DFT results

Calculations on a V atom (in Cl2H2O2V; bonded to 2 O and 2 Cl, and to O of the surface) of the adsorbed product of the step O-VOCl2* + H2O → O-VCl2(OH)2* (earlier: VOCl3 binds at O-H and loses Cl as HCl) on hydroxylated α-cristobalite SiO2(101) (single silanols, 4.9 OH/nm²) (0.61 nm⁻² coverage) with HSE06 ΔSCF on r2SCAN+rVV10 geometries (remark: not checked against measurements; the product may have lower forms; less sure, as electrons probably drifted into a level that the hole pulls down; less sure for a transition metal in a compound) yield a V 2p3/2 XPS chemical shift with respect to V bound to O and 3 Cl in gas-phase VOCl3 of -0.21 eV.